First-principles data

r²SCAN predicts that ordered Mg₀.₅Hg₀.₅S (#33) has a field gradient Vzz (Hg) of 1.03 ×10²¹ V/m² and a field gradient's asymmetry (Hg) of 0.93.

r²SCAN predicts that Y₅Pd₂Pt (#140) has a field gradient Vzz (Pt) of -3.48 ×10²¹ V/m² and a field gradient's asymmetry (Pt) of 0.00.

r2SCAN+rVV10 predicts that La₆Co₂Pt (#162) has a field gradient Vzz (Pt) of -4.37 ×10²¹ V/m² and a field gradient's asymmetry (Pt) of 0.00.

r2SCAN+rVV10 predicts that CsAuO (#139) has a field gradient Vzz (Au) of -45.5 ×10²¹ V/m² and a field gradient's asymmetry (Au) of 0.16.